DFT results

formula & space group & case & theory & remark & result \\
\hline
a-MoO3 surface (4.1 OH nm⁻²) representing the native oxide of molybdenum & - & full inhibitor layer of 3-hexyne (bound by hexyne + H* → C6H11*), 1.46 nm² cell, 2.7 molecules per nm² & rev-vdW-DF2//r²SCAN+rVV10 & r2SCAN+rVV10 missed its lab check on layers' densities and losses; one patch of a glass that a learned potential made & mean reaction energy per molecule -1.65 eV; reaction energy of putting back the most weakly held molecule -1.53 eV \\
coincidence interface of NiAl(110) with Al-terminated α-Al2O3(0001) & - & matched at 8:5 surface cells, rotated by 0°, Al2O3 strained by -1.8% and -3.7% & r2SCAN meta-GGA & this method missed its lab check; an idealized interface; the partner is strained, as a thick film wouldn't be; a lower structure may exist; the conductor's atoms have changed the termination; the work of separation splits a layer arbitrarily & work of separation (each face keeping its interfacial atoms) 2.88 J/m² \\
gas-phase reaction Ta(NtBu)(NMe2)3 + HF → Ta(NtBu)F(NMe2)2 + HNMe2 & - & - & transition-state theory on r²SCAN-D4//PBE0-D3(BJ) & not checked against measurements; the reactants first form a complex; the barrier from the reactants' complex may be much higher; at the collision or kT/h limit & log10 of the rate per molecule in s⁻¹ under 100 Pa of the co-reactant (200 °C) 6.9 \\
wurtzite ZnO & P63mc & Ni on Zn's site, in its lowest form at each charge & r2SCAN meta-GGA & not checked against measurements & lowest principal value of the elastic dipole (positive if it expands the crystal) (charge 0) -1.2 eV; middle principal value of the elastic dipole (positive if it expands the crystal) (charge 0) -0.8 eV; highest principal value of the elastic dipole (positive if it expands the crystal) (charge 0) 1.0 eV \\
aluminium nitride & - & O_i diffusion, path: the lowest for long-range travel, charge 0 & DFT (PBEsol) & not checked against measurements & lowest principal value of the saddle's elastic dipole less the ground state's orientation average (positive if it expands the crystal) -4.7 eV; middle principal value of the saddle's elastic dipole less the ground state's orientation average (positive if it expands the crystal) 1.6 eV; highest principal value of the saddle's elastic dipole less the ground state's orientation average (positive if it expands the crystal) 7.9 eV \\
Ru(0001) with an adatom & - & reaction Ru* + 2 HCl(g) + 2 PMe3(g) → RuCl2(PMe3)2(g) + H2(g) at the added Ru atom (originally bonded to 3 Ru), 1.57 nm² cell & rev-vdW-DF2//r²SCAN+rVV10 & not checked against measurements; its electronic state is in doubt & overall reaction energy per atom removed -2.83 eV \\
loss of F⁻ from SeF4 on gas-phase electron attachment to leave neutral SeF3 & - & - & B2GP-PLYP-D3(BJ)//ωB97X-D3(BJ) & not checked against measurements & thermochemical threshold energy at 0 K 0.44 eV \\
loss of Cl⁻ from WFCl3 on gas-phase electron attachment to leave neutral WFCl2 & - & - & ωB97M-V//ωB97X-D3(BJ) & not checked against measurements & thermochemical threshold energy at 0 K 0.20 eV \\
Hf2Si2O5N2 (amorphous) & - & reaction Hf-N + H2O → Hf-OH + H-N of one molecule with one Hf-N bond, at one 2.12 Å bond picked as typical, with the attacked Hf bonded to 3 O and 2 N, and the leaving N to 1 Si and 2 Hf at angles of 99° and 135° to the bond & r²SCAN+rVV10 & a learned potential made the glass & zero-point correction to the energy of the molecule beside the bond before it reacts (relative to the free gas and the empty glass) 0.14 eV \\
P42/nmc HfO2 containing 3.12 cation% Y, 3.12 cation% Gd and compensating vacancies on 1.56% of O sites & - & stress-free, one quasi-random Hf30YGdO63 cell & DFT (PBEsol) & the same calculation in r2SCAN+rVV10 missed its lab check; functionals disagree widely & mean static permittivity (at fixed strain) 61.4; lowest principal static permittivity (at fixed strain) 21.6; middle principal static permittivity (at fixed strain) 78.5; highest principal static permittivity (at fixed strain) 84.0 \\
dissociative ionization of gas-phase ClNO by electron impact to give NO⁺ + Cl + 2e⁻ & - & - & B2GP-PLYP-D3(BJ)//ωB97X-D3(BJ) & not checked against measurements & thermochemical threshold energy at 0 K 10.81 eV \\
gas-phase dissociation OEt⁻ → MeCHO + H⁻ & - & parent molecule: ethoxyl radical & ωB97M-V//ωB97X-D3(BJ) & not checked against measurements & dissociation energy at 0 K 1.50 eV \\
cobalt disilicide & Fm-3m & freestanding 1.77-nm-thick (100)-oriented thin film, 13 atomic layers, both faces Si-terminated & RPBE on rescaled r²SCAN geometries & - & density of states at the Fermi level 0.450 states/(eV atom) \\
Mo single atom on a free-standing 1H-TaS2 monolayer with a single O-for-S substitution in the top S layer & - & where it lands from above & rev-vdW-DF2 & the same calculation in r2SCAN+rVV10 missed its lab check & height above the sheet's mid-plane 1.81 Å \\
bare monoclinic ZrO2(-111) & - & ordered monolayer of the carboxylic acid C19H38O2 (R-COOH → RCOO* + H*, R = octadecyl, H* on a surface anion) & optB88-vdW on rev-vdW-DF2 geometries & not checked against measurements; a small difference, which magnifies errors & reaction energy per added molecule (on going from 2.25 to 4.51 per nm², negative if favourable) -3.8 eV \\
elementary step HCl* → Cl* + H* on the Ni-terminated (100) surface of δ-phase Ni2Si in the b < a < c axis setting & - & - & rev-vdW-DF2 & this method missed its lab check; the saddle is mainly another motion than the bond's breaking & activation barrier from the adsorbed reactant 0.05 eV; energy of the transition state relative to the gas-phase reactant -0.43 eV \\